DFT-r2SCAN predicts that Li on Zn's site next to interstitial Li in wurtzite ZnO (P63mc) (charge 0, Cs symmetry, local vibrational mode: the 3rd highest of 8, mostly of atoms other than the defect's Li and Li) (remark: the structure may be metastable in r2SCAN; may lie within the host's longitudinal optical band) has a fraction of the mode's kinetic energy on one O atom 1.82 Å from the defect Li atom of 0.25, a fraction of the mode's kinetic energy on one O atom 1.81 Å from the defect Li atom of 0.15, a proportion of the vibrational mode's kinetic energy carried by the defect Li with the larger separation from its closest O of 0.05, a mode kinetic energy fraction on the defect Li with the shorter nearest-neighbor Li–O distance of 0.04, a mode kinetic energy fraction on O at 1.95 Å from the defect Li atom (higher value of 2 such neighbors) of 0.04 and a fractional contribution to the mode's kinetic energy from the smaller contributor of 2 oxygen atoms 1.95 Å from the defect's lithium of 0.02. harmonic transition-state theory on RPBE//rev-vdW-DF2 gives the reaction Ir(MeCp)(cod)* → Ir(cod)* + (MeCp)* on Ir(211) precovered with 1.1 (MeCp) per nm² (1.82 nm² cell, cod: 1,5-cyclooctadiene) (remark: may be too fast, as any rise to the separated fragments isn't counted) a log10(reaction probability per collision from the gas) at 300 °C, site blocking by the layer ignored of -7.5. LAK on r²SCAN geometries predicts that an O atom (bonded to 2 Ga and 2 Zn; 2.77 Å from the defect) at an O vacancy holding one H (charge -1; as H on metal; the missing O was bonded to 1 In and 2 Ga; nearest metals Ga at 1.7 Å, Ga at 1.8 Å, In at 2.4 Å, Zn at 2.8 Å and Zn at 3.2 Å) in non-crystalline InGaZnO4 (remark: such values missed their lab check; a learned potential made the glass; metals trap two of the electrons, and in HSE06 such forms are almost never as stable as charge +1) has a C_Q(¹⁷O) of -3.95 MHz. rev-vdW-DF2 gives the reaction Zn(acac)* → Zn* + acac* on Pt(111) (acac: acetylacetonate) (remark: this method missed its lab check) a barrier height from the adsorbed reactant to the transition state of 1.03 eV. r²SCAN on HSE06 geometries gives the Sc_{Mg}–Sc_{Mg} complex in MgO (magnesium oxide) (charge 0, spin 1, about D2h symmetry, nucleus: O with 5 Mg at 2.07 to 2.12 Å and 1 Sc at 2.25 Å, 2.25 Å from the atom with the most spin, mean of 4 alike) a ∫(ρ↑ − ρ↓) dV over the atom's Voronoi cell of 0.018 electrons. a mean-field microkinetic model on RPBE//rev-vdW-DF2 (worse than guessing on published processes) gives W-on-W(110) thermal ALD, Cp2WH2 pulse then N2O pulse (doses: 10 Pa for 2 s then 100 Pa for 10 s, with 5 s purges) (remark: this model missed its lab check; the precursor already loosens a ligand as it lands; the model has no sink for the precursor's carbon, so any that stays limits growth; saturation is unsure, as dense layers rebuild the surface; self-limited growth) a net W GPC at 400 °C of 1.4 atoms/nm². RPBE//rev-vdW-DF2 predicts that the reaction Ru(cod)(CO)3* → Ru(CO)3* + cod* on Ru(0001) precovered with 7.5 CO per nm² (1.59 nm² cell, cod: 1,5-cyclooctadiene) (remark: only an estimate, as no saddle converged) has an E_TS relative to the gas-phase reactant of 3.80 eV and a transition-state energy relative to that on the clean surface, both referenced to the gas phase of 2.92 eV. DFT-r2SCAN predicts that an In atom (bonded to 6 O; 2.76 Å from the defect) at interstitial H (charge +1; as a hydroxyl; nearest metals In at 2.6 Å, Ga at 2.6 Å, In at 2.7 Å, In at 2.8 Å and In at 3.5 Å) in a-In-Ga-O (cation ratio In:Ga = 2:1) (remark: such values missed their lab check, which had only other elements; a learned potential made the glass) has a quadrupole coupling constant C_Q of ¹¹⁵In of 193 MHz and a η_Q of 0.46. DFT-PBEsol gives the band of the Al-O stretch of OH bonded to Al (5 modes per cell) on hydroxylated (1-102) face of α-Al2O3 with 4.1 singly coordinated and 4.1 multiply coordinated OH groups per nm² (1.2 nm² supercell) (remark: not checked against measurements; rough, from few k-points) a per-cell infrared absorption intensity summed over x and y in the surface plane of 720 km/mol. DFT-HSE06 predicts that the Ca_{Al}–Be_{Al} complex in AlN (aluminum nitride) (charge -1, spin 1/2, about C1 symmetry, nucleus: Al with 4 N at 1.86 to 1.90 Å, 1.9 Å from the atom with the most spin) (remark: the isotropic part lacks core polarization) has a principal ²⁷Al hyperfine coupling of smallest magnitude of -26.0 MHz, an intermediate-magnitude principal value of the ²⁷Al hyperfine tensor of -28.0 MHz and a largest-magnitude principal value of the ²⁷Al hyperfine tensor of -28.5 MHz. DFT-r2SCAN predicts that the Sr_{Hf}–Si_{Hf} complex in o-HfO2 (Pca2_1) (charge -2, C1 symmetry, local vibrational mode: the highest of 3) (remark: its lab check passed, but had no case like this) has a ν_harm of 883 cm-1 and a harmonic LVM frequency ω with ³⁰Si instead of ²⁸Si as the defect Si atom of 877 cm-1. ωB97M-V/C-PCM//B3LYP-D4 predicts that cleavage of Si-O in Si(CH2CH2CF3)(OH)2-OSiH3 by the HF/H3O⁺ pair in water, Si(CH2CH2CF3)(OH)2-OSiH3 being a cluster model of either a low-k film or a silane monolayer (reactants plus 3 explicit H2O, preformed etchant complex conc. 1 M, associative mechanism) (remark: this method missed its lab check) has a Gibbs free energy of the reactant complex relative to the separated reactants at 25 °C of 22.2 kJ mol⁻¹, a ΔG(separated reactants → TS1) for Si-F formation with 3 H transfers at 25 °C of 79.1 kJ mol⁻¹, a relative Gibbs energy of intermediate 1 (adduct, 25 °C, separated reactants = 0) of 34.1 kJ mol⁻¹, a Gibbs energy ΔG of transition state 2 (transfer of hydrogen) relative to the infinitely separated reactants at 25 °C of 60.1 kJ mol⁻¹, a Gibbs free energy of the second intermediate (adduct) relative to the separated reactants at 25 °C of 44.6 kJ mol⁻¹ and an Int3 adduct free energy vs. free reactants (25 °C) of 46.3 kJ mol⁻¹. r²SCAN ΔSCF on r²SCAN+rVV10 geometries predicts that an N atom (in C7H11HfN; bonded to 2 C and Hf; accepting an H bond from O) of the adsorbed product of the step O-Hf(C5H5)(NMe2)2* + H → O-Hf(C5H5)(NMe2)* + HNMe2 (earlier: HfCp(NMe2)3 binds at O-H and loses NMe2 as HNMe2) on α-cristobalite SiO2(101) with 4.9 single silanols per nm² (coverage 0.61 per nm²) (remark: not checked against measurements; the product may have lower forms) has a N 1s core-level shift (CLS) vs. N bonded to 2 C and Hf in gas-phase CpHf(NMe2)3, averaged over 3 such atoms of 0.07 eV, a ΔE_IS(N 1s) relative to N bonded to 2 C and Hf in gaseous HfCp(NMe2)3, averaged over 3 such atoms of 0.60 eV and a relaxation contribution to the N 1s BE shift relative to N bonded to 2 C and Hf in the free HfCp(NMe2)3 molecule, a mean over 3 such atoms of -0.53 eV. RPBE on rescaled r²SCAN geometries gives a free-standing 0.44 nm diameter [0001] nanowire of trigonal intermetallic Pt2Al3 (P-3m1) (5-atom Al3Pt2 repeat unit, axial transport at 300 K) (remark: not checked against measurements; very sensitive to the Fermi level) a ballistic conductance G_b of 1.11 G₀, a Sharvin conductance per unit area of 0.544 ×10¹⁵ S/m², a per-area ballistic conductance ratio (G/A)/(G/A)_bulk of 1.68 and an electrical conductivity normalized to the bulk value for the same constant relaxation time of 1.87. LAK on r²SCAN geometries gives an O atom (bonded to 2 In and 2 Zn at 1.94 to 2.24 Å) (the lower in coupling of 2 such) in a-In-Zn-O (cation ratio In:Zn = 2:1) (defect-free, melt-quenched sample 7) (remark: such values missed their lab check; a learned potential made the glass) a C_Q(¹⁷O) of -2.20 MHz. DFT-PBEsol predicts that HfO2:(La,Nb) in the polar Pca2₁ phase, on 6.25% and 6.25% of cation sites respectively (Hf28La2Nb2O64 SQS (one configuration), (001) film strained biaxially by -2%, collective polarization reversal, anions crossing the cation planes, Pbcm-mediated) (remark: the same calculation in r2SCAN+rVV10 missed its lab check; real films switch at far lower fields) has a homogeneous-switching coercive field from the path's steepest slope, forward of 17.8 MV/cm and an intrinsic E_c from the steepest slope of the path (backward) of 16.0 MV/cm. r²SCAN on HSE06 geometries gives Ni_{Ti} in rutile TiO2 (charge -1, spin 1/2, about C2h symmetry, nucleus: O with 2 Ti at 1.87 Å and 1 Ni at 2.05 Å, 2.05 Å from the atom with the most spin, mean of 2 alike) (remark: in a test radical the isotropic part was over 25% off the all-electron value) a ¹⁷O Fermi contact term of -61.0 MHz and an anisotropic part b of the ¹⁷O hyperfine interaction (A∥ = a_iso + 2b) of -8.22 MHz. LAK on r²SCAN geometries predicts that an O atom (bonded to 3 In at 2.10 to 2.16 Å) in a-In-Ga-O (cation ratio In:Ga = 3:1) (defect-free, melt-quenched sample 6) (remark: such values missed their lab check; a learned potential made the glass) has a C_Q(¹⁷O) of 3.67 MHz. DFT-r2SCAN predicts that diffusion of Pb along the Rh(111)–α-Al2O3(0001) coincidence boundary, Al2O3 being Al-terminated (3:1 lattice match, 30° rotation, strains of -2.2% and -2.2% in Al2O3) (remark: this method missed its lab check; an idealized interface; the cell's two interfaces act on each other across the thin layer) has an E_m of the substitutional Pb–Rh vacancy pair along [-101] of 1.94 eV and an E_m of the substitutional Pb–Rh vacancy pair along [1-21] of 1.94 eV. DFT-r2SCAN gives an O atom (bonded to 2 Ga and 1 Zn; to 2 Ga and 2 Zn without the defect; 2.64 Å from the defect) at an O vacancy (charge +2; the missing O was bonded to 2 Ga and 2 Zn; nearest metals Ga at 2.2 Å, Ga at 2.4 Å, Zn at 2.5 Å, Zn at 2.8 Å and Ga at 3.4 Å) in a-Ga-Zn-O (cation ratio Ga:Zn = 5:1) (remark: not checked against measurements; a learned potential made the glass; without the cell's charged background, about 0.2 eV higher per unit of positive charge; with the core hole its sign may differ) an initial-state O 1s core-level binding energy shift relative to the O average in the defect-free film of -0.05 eV and a ΔE_B(O 1s, initial state) with respect to the same site in the defect-free cell of 0.07 eV. r²SCAN on HSE06 geometries gives the Hf_{Zr}–Ga_{Zr} complex in monoclinic ZrO2 (charge 0, spin 1/2, about C1 symmetry, nucleus: Zr with 7 O at 2.05 to 2.29 Å, 2.29 Å from the atom with the most spin) (remark: a lower, rearranged state exists; the isotropic part is numerically unsure by about 3 MHz; the isotropic part lacks core polarization; in a test radical the isotropic part was over 25% off the all-electron value) a ⁹¹Zr isotropic hyperfine coupling constant of 9.05 MHz. rev-vdW-DF2 predicts that the band of the Si-H stretch of SiH bonded to three Si (one mode per cell) at the reacting site before the step Br* + H* → HBr(g) (at the two atoms of one dimer (Si-Br and Si-H)) on otherwise clean Si(001)-(2×1) surface (2.4 nm² supercell) (remark: not checked against measurements) has an infrared intensity I_⊥ (per cell, field perpendicular to the surface plane) of 11 km/mol. DFT-r2SCAN predicts that vacancy-mediated germanium diffusion in orthorhombic Ni2Si (nickel silicide) (Pnma) (Ni sublattice, paired with V_Ni, lattice parameters b < a < c) (remark: not checked against measurements) has a solute–vacancy binding energy (positive = attractive) of 0.34 eV. HSE06-D3(BJ)//r²SCAN+rVV10 gives the reaction N-H* + Fe(iPr-amd)2 → N-Fe(iPr-amd)* + HiPr-amd (first ligand exchange; iPr-amd = N,N'-diisopropylacetamidinato) on β-Si3N4(0001) terminated with 6.0 NH2 and 6.0 NH groups per nm² (surface cell area 1.50 nm²) (remark: r2SCAN+rVV10 missed its lab check on barriers) an E_a from the adsorbed state of 0.55 eV, a transition-state energy relative to the separated reactants of -0.47 eV, a reverse activation energy from an intermediate of 0.19 eV and a maximum uphill energy along the full pathway through desorption, from any state to any later one of 1.19 eV.